First-principles data

| formula | space group | system | functional | remark | result |
|---|---|---|---|---|---|
| Cu6PdPt | No. 123 | V_Pd (q = 0) defect, 32-atom cell | DFT-r2SCAN | - | density of states within about 0.4 eV of the Fermi energy 0.365 states/eV per atom |
| LuIrAl | P-62m | (10-10) surface, 12.0 Å film | r2SCAN+SOC | - | work function Φ 3.28 eV |
| PbSnSeTe | P2/m | neutral Sn vacancy, 32-atom cell, from the pure elements | DFT-r2SCAN | - | ΔE_f 0.74 eV |
| La2AsSe | No. 123 | Se_i (q = 0) defect, 32-atom cell, from the pure elements | r2SCAN+SOC | doubtful: it includes the strain energy of another functional's geometry | ΔE_f 0.88 eV |